gaseous CoCp(CO)(CNMe), name: carbonyl(cyclopentadienyl)(methyl isocyanide)cobalt by ωB97M-V//ωB97X-D3(BJ) (remark: the double hybrid and the other functionals disagree) -> vertical ionisation energy (VIE) 6.28 eV
gaseous Ti(OEt)2, name: diethoxotitanium by CCSD(T)//ωB97X-D3(BJ) (remark: not checked against measurements) -> vertical ionisation energy (VIE) 6.49 eV, ionization energy (adiabatic) 6.24 eV, VEA 0.53 eV, electron affinity (adiabatic) 0.59 eV, E(neutral) − E(anion) at the anion's equilibrium geometry 0.61 eV
gaseous Co(vtms)(CO)(NO), name: carbonyl(nitrosyl)(vinyltrimethylsilane)cobalt by r2SCAN-D4//ωB97X-D3(BJ) (remark: not checked against measurements) -> vertical ionisation energy (VIE) 7.42 eV, adiabatic ionisation potential (AIP) for forming the rearranged cation 7.24 eV, E(neutral) − E(anion) at the anion's equilibrium geometry 1.96 eV